DFT results

Q: What does PBEsol give for the band of the in-plane vibration of H bonded to three Mo (mixed with the up-and-down vibration of H bonded to three Mo; 2 modes per cell) at the reacting site after the step BH3 → BH2* + H* on clean (110) surface of molybdenum (cell covering 1.1 square nanometres) (remark: such values missed their lab check in r2SCAN+rVV10; the product may have lower forms)?
A: The intensity-weighted average harmonic wavenumber is 819 cm-1.

Task: estimate the rev-vdW-DF2 result for the band of the O-H stretch of weakly hydrogen-bonded OH bonded to Si (one mode per cell) at the reacting site before the step Y-O-H* + HfCl4 → Y-O-HfCl3* + HCl (earlier: YCp3 binds at O-H and loses Cp as CpH, then H2O replaces the grafted group's Cp with OH, releasing CpH (twice)) on SiO$_2$(101) (α-cristobalite, 4.9 single silanols/nm²) (cell covering 1.6 square nanometres) (remark: such values missed their lab check in r2SCAN+rVV10; one OH had gained or lost an atom beforehand, which the equation doesn't show).
Answer: ν̃_harm 3516 cm-1